formula & space group & system & functional & result \\
\hline
black dioptase (copper(II) metasilicate) & - & at 600 K & DFT-r2SCAN & median phonon MFP for thermal transport 31 nm; median vg of heat-carrying phonons 3.2 km/s; median heat-carrier lifetime 9.0 ps \\
trigonal BaSrZn2O2Te2 & P3m1, no. 156 & - & DFT-r2SCAN & energy above hull (E_hull) 29 meV/atom; cohesive energy 3.95 eV atom⁻¹; ρ_calc 5.41 g/cc; SOC-corrected formation energy -1.826 eV atom⁻¹ \\
rhombohedral CaSc2TiO6 & R3, no. 146 & at 600 K & DFT-r2SCAN & median phonon MFP for thermal transport 23 nm; median vg of heat-carrying phonons 4.3 km/s; median heat-carrier lifetime 4.1 ps \\
orthorhombic CuMgO2 & Cmme, no. 67 & at 300 K & DFT-r2SCAN & frequency below which phonons contribute 50% of κL 96 cm^-1; frequency below which phonons contribute 90% of κL 299 cm^-1 \\
tetragonal Cu2CdO4 & I41/a, no. 88 & at 600 K & DFT-r2SCAN & cubic anharmonic force as a percentage of the harmonic force at classical thermal displacements 21; % of heat-carrying phonon scattering from 4ph processes 12; percentage contribution of tunneling to thermal conductivity 12 \\
K3VS4 & Pnma & - & r2SCAN+rVV10 & vib. free energy (50 K) 34 meV/atom; vib. free energy (100 K) 29 meV/atom; vib. free energy (200 K) 8 meV/atom; vib. free energy (298 K) -23 meV/atom; vib. free energy (600 K) -160 meV/atom; vib. free energy (1000 K) -402 meV/atom \\
rhombohedral HfTiN2 & R-3m, no. 166 & - & PBEsol with spin–orbit coupling & plasma energy ħω_p 7.2 eV; square root of the mean-square Fermi velocity 0.74 ×10⁶ m/s; logarithmic moment ωln of the Eliashberg function 30 meV; Allen–Dynes root-mean-square phonon frequency ω2 40 meV; electron-phonon coupling constant λ times mean square phonon energy 1100 meV²; energy below which phonons contribute 50% of the EPC constant λ 27 meV \\
monoclinic YBS3 & P21/c, no. 14 & n-type carriers & r2SCAN with spin–orbit coupling & Seebeck coefficient α for a doping density of 1e+18/cm³ at 900 K -734 μV/K; Seebeck coefficient α for a doping density of 1e+19/cm³ at 900 K -536 μV/K; Seebeck coefficient α for a doping density of 1e+20/cm³ at 900 K -339 μV/K; Seebeck coefficient α for a doping density of 1e+21/cm³ at 900 K -148 μV/K \\
monoclinic Sn3Se2S2 & C2/m, no. 12 & - & r2SCAN+rVV10 & volume per atom 27.9 Å³/atom \\
Ca2CuAl3 & P63/mmc & - & DFT-r2SCAN & energy below which phonons contribute half of the electrical resistivity at 77 K 18 meV \\
AlB2-type TaB2 & P6/mmm & - & DFT-r2SCAN & Ta RMS displacement per axis at 0 K 0.027 Å; B RMS displacement per axis at 0 K 0.052 Å \\
monoclinic sodium hexahydroaluminate (Na3AlH6) & P21/c, no. 14 & - & DFT-r2SCAN & r.m.s. amplitude of vibration of hydrogen parallel to the a axis at 298 K 0.178 Å; r.m.s. amplitude of vibration of hydrogen parallel to the b axis at 298 K 0.178 Å; root mean square atomic displacement (H, ∥ c, 298 K) 0.182 Å \\